Simulation summary

Crystal  Case  Theory  E(ε) − E(0) [meV atom⁻¹]  Average of the two in-plane principal stresses (tension taken as positive) [GPa]
hexagonal graphite (C)  +1% biaxial strain in the (0001) plane  rev-vdW-DF2  6.307  11.84